DFT results

Within PET-OMat-S (machine-learned potential), the (100) FeCoNi3 surface (I4mm, no. 107) (7.4 Å film) is found to have a surface energy γ of 2.44 J m-2.
A neutral S-on-Te antisite defect (S_Te) in Hf3S2Se2Te2 (C2, no. 5) (27-atom cell, from the pure elements) was studied in rev-vdW-DF2, where its formation enthalpy equals -1.36 eV.
LaNiGe (P4/nmm, no. 129) was studied in BLYP, where its DOS near EF (about ±0.2 eV) equals 0.800 states/eV per atom.
Within SCAN+rVV10, Si substituting for N (next to 3 Ga and 1 In) in InGa3N2As2 (R3m) (1 in 8) (remark: doubtful: it includes the strain energy of another functional's geometry) is found to have a substitutional energy of 0.08 eV.
Within HSE12s, a sheet of TaMo3ReS10 (Cm, no. 8) (1 layer) is found to have an E_vac − E_CBM of 4.70 eV.
the (100) Fe3Co2Pt4 surface (C2/m, no. 12) (7.9 Å film) was studied in BLYP (remark: doubtful: it includes the strain energy of another functional's geometry), where its surface energy γ equals 1.63 J m-2.
the (001) Sr2Pb surface (Pnma, no. 62) (15.1 Å film) was studied in HISS+SOC (remark: doubtful: the gap is so narrow that the bands may be crossed or inverted), where its theoretical minimum direct band gap equals 0.055 eV.
Within r2SCAN meta-GGA, Ti on the vanadium site (Ti_V) in VWRh6 (P-6m2, no. 187) (1 in 6) is found to have a DOS near EF (about ±0.4 eV) of 0.665 states/eV per atom.
A neutral vacancy on the Au sublattice (V_Au) in TiAuAl2 (P4/mmm, no. 123) (32-atom cell) was studied in optB88-vdW, where its DOS near EF (about ±0.4 eV) equals 0.554 states/eV per atom.
Within r2SCAN+SOC, Se on the As site (Se_As) in Ag2ZnAsS4 (I-4, no. 82) (1 in 4) (remark: doubtful: the cells may differ in a second way, such as a distortion that only some of them made, so their differences needn't come from the stated change) is found to have a DOS near EF (about ±0.4 eV) of 0.181 states/eV per atom.
ZnPbS2 (P4/mmm, no. 123) was studied in WC (remark: doubtful: it includes the strain energy of another functional's geometry), where its ΔH_mix relative to PbS (Fm-3m) and ZnS (Fm-3m) equals 205.3 meV per atom.
Fe on the Al site (Fe_Al) (next to 8 Al and 4 W) in W4PtCuAl10 (I4/mmm, no. 139) (5% Fe) was studied in DFT (PBEsol), where its DOS near EF (about ±0.4 eV) equals 0.459 states/eV per atom, its spin polarization P close to the Fermi level equals -6.71 %, its total spin magnetic moment of the cell equals 4.012 μ_B and its largest on-site spin moment equals 2.761 μ_B.
Within HSE06 hybrid DFT, the (10-10) ScIn2N3 surface (P-3m1, no. 164) (11.3 Å film) (remark: doubtful: it includes the strain energy of another functional's geometry) is found to have a surface energy γ of 2.87 J m-2.
the (11-20) Hf2ZrSiC4 surface (P3m1, no. 156) (8.7 Å film) was studied in HSE12s, where its E_vac − E_CBM equals 2.40 eV.
Within r2SCAN meta-GGA, a neutral Mg vacancy (site 3 of 3) in CaMg6VO8 (P4/mmm) (32-atom cell, from the pure elements) is found to have a formation enthalpy of 3.15 eV.
Within rVV10, a sheet of ordered PdTeSe0.5S0.5 (P3m1, no. 156) (2 layers) (remark: doubtful) is found to have a work function φ of 6.11 eV.
Within r2SCAN meta-GGA, chromium(II) bromide (CrBr2) (P4_2/mnm, no. 136) is found to have a ΔHf of -1.12 eV per atom. Experimentally, CrBr2 (monoclinic, C2/m) has a formation enthalpy of -72.2 kcal/mol (298 K).
ordered GaP0.6As0.4 (Cm, no. 8) was studied in MACE-MPA-0 (machine-learned potential), where its Debye temperature derived from elastic moduli equals 360.4 K.
The (110) surface of Ba3ZnN2O (P4/mmm) (14.4 Å film) was studied in DFT (PBEsol), where its E_vac − E_CBM equals 2.15 eV.
As3Se4 (R-3m, no. 166) was studied in HSE06+D3(BJ), where its theoretical band-gap energy equals 0.00 eV.
Within r2SCAN+D3(BJ), a neutral Hg-on-S antisite (next to 3 Cd and 1 Hg) in Cd7HgS2Se6 (P3m1) (32-atom cell) is found to have a total spin magnetic moment of the cell of 0.000 μ_B and a largest on-site spin moment of 0.000 μ_B.
Within SevenNet-l3i5 (machine-learned potential), the (001) Ca3Ir4Sn4 surface (I-43m, no. 217) (8.0 Å film) is found to have a surface energy γ of 0.92 J m-2.
Ge on the In site (Ge_In) (site 1 of 2) in Y3Sc3In2N8 (Pm, no. 6) (1 in 4) was studied in r2SCAN+rVV10, where its substitutional energy equals 1.35 eV.
Within optB88-vdW, a neutral vacancy on the W sublattice (V_W) in K3WS4 (I-43m, no. 217) (32-atom cell, from the pure elements) (remark: doubtful: it includes the strain energy of another functional's geometry) is found to have a formation enthalpy of 4.08 eV.